{"formula": "amorphous InGaZnO4 quenched at 3 K/ps", "case": "O atom (bonded to 1 In, 1 Ga and 2 Zn; 3.78 Å from the defect) at interstitial H (charge +1; as a hydroxyl; nearest metals In at 2.3 Å, Zn at 2.4 Å, Zn at 2.4 Å, Ga at 2.7 Å and In at 2.8 Å)", "xc": "LAK on r2SCAN geometries", "remark": "such values missed their lab check; a learned potential made the glass; includes a lasting rearrangement of the glass", "quadrupole coupling C_Q of ¹⁷O [MHz]": -2.51}